Task: estimate the r2SCAN+rVV10 result for the (120) surface plane of lanthanum gallium telluride (LaGaTe2) (space group No. 26).
Answer: WF 4.66 eV

Q: What does r²SCAN give for a (0001)-oriented Nb5Ge3B surface (space group No. 193)?
A: The WF is 3.56 eV.

Task: estimate the r2SCAN+rVV10 result for the (301) surface plane of TaW8 intermetallic (space group No. 139).
Answer: WF 4.89 eV

Task: estimate the r²SCAN result for the (103) surface of Sc4NiIr3 (space group I4/mmm).
Answer: WF 3.36 eV

Q: What does r²SCAN give for the (013) surface of CuHf6N4 (space group Cmcm)?
A: The WF is 3.88 eV.

Task: estimate the PBEsol result for the (112) surface of Ta5Ru6Rh (space group Immm).
Answer: WF 4.44 eV

Q: What does r2SCAN+rVV10 give for a (010)-oriented ScGeTe4 surface (space group No. 36)?
A: The WF is 5.10 eV.

Q: What does r²SCAN give for a (100)-oriented rock-salt neodymium monobismuthide surface?
A: The WF is 3.91 eV.

Task: estimate the r²SCAN result for the (100) surface plane of titanium tantalum carbide (TiTaC) (space group No. 12).
Answer: WF 4.82 eV

Q: What does PBEsol give for the (101) surface plane of zirconium palladium silicide (ZrPdSi) (space group No. 62)?
A: The WF is 3.70 eV.

Q: What does r²SCAN give for the (111) surface plane of β-brass (ZnCu) (space group No. 221)?
A: The WF is 4.49 eV.

Task: estimate the LDA result for the (10-12) surface plane of indium hafnium nitride (InHf4N3) (space group No. 194).
Answer: WF 3.49 eV

Q: What does r²SCAN give for the (10-12) surface plane of Sc2MnNi3 intermetallic (space group No. 194)?
A: The WF is 3.44 eV.

Task: estimate the r²SCAN result for a (110)-oriented half-Heusler CuMgSb surface.
Answer: WF 3.92 eV

Task: estimate the r²SCAN result for the (112) surface plane of titanium iridium silicide (TiIrSi) (space group No. 62).
Answer: WF 4.61 eV

Q: What does PBEsol give for the (132) surface plane of Mg2ZrIr3 intermetallic (space group No. 65)?
A: The WF is 4.39 eV.

Task: estimate the r²SCAN result for the (02-1) surface plane of Mg4In5Ga intermetallic (space group No. 2).
Answer: WF 3.84 eV

Q: What does PBEsol give for the (11-26) surface plane of yttrium hafnium boride (YHf2B6) (space group No. 191)?
A: The WF is 3.64 eV.

Task: estimate the r²SCAN result for the (0001) surface of PbPt2O6 (space group P-31m).
Answer: WF 5.55 eV

Task: estimate the r²SCAN result for a (211)-oriented barium boride surface (space group No. 221).
Answer: WF 3.41 eV
In experiments on BaB6 (Pm-3m), the work function is 3.45 eV (Richardson work function, thermionic emission).

Q: What does r²SCAN give for the (111) surface plane of hafnium niobium boride (HfNbB3) (space group No. 63)?
A: The WF is 3.98 eV.

Q: What does r2SCAN+rVV10 give for the (105) surface of Sc3GeS2 (space group Immm)?
A: The WF is 3.23 eV.

Task: estimate the r²SCAN result for the (100) surface plane of scandium zirconium germanide (Sc2Zr3Ge4) (space group No. 14).
Answer: WF 4.76 eV

Task: estimate the r2SCAN+rVV10 result for the (112) surface plane of scandium platinum antimonide (ScPt6Sb) (space group No. 123).
Answer: WF 5.04 eV

Task: estimate the r²SCAN result for the (130) surface plane of palladium antimonide (Pd2Sb) (space group No. 36).
Answer: WF 4.69 eV

Task: estimate the r2SCAN+rVV10 result for the (103) surface of Gd2BiO2 (space group I4/mmm).
Answer: WF 3.41 eV

Task: estimate the r²SCAN result for the (314) surface plane of NiAl2 intermetallic (space group No. 139) (treated as non-magnetic).
Answer: WF 4.36 eV

Task: estimate the r²SCAN result for the (1-21) surface plane of Hg8Bi intermetallic (space group No. 2).
Answer: WF 4.19 eV

Q: What does r²SCAN give for the (211) surface of β-Ti3Au (space group Pm-3n)?
A: The WF is 3.73 eV.

Task: estimate the r2SCAN+rVV10 result for the (110) surface plane of Ca2CuAl intermetallic (space group No. 225).
Answer: WF 3.01 eV

Q: What does r²SCAN give for the (130) surface of Ni5Si2 (space group Cccm) (no spin)?
A: The WF is 5.00 eV.

Q: What does r²SCAN give for the (0001) surface plane of Er3Mn2Co7 intermetallic (space group No. 166)?
A: The WF is 2.88 eV.